{"formula": "ordered GeTe0.5Se0.5", "sg": "Pmc21, No. 26", "case": "2D slab, number of layers: 4", "xc": "vdW-DF-cx", "calculated band gap [eV]": 0.29}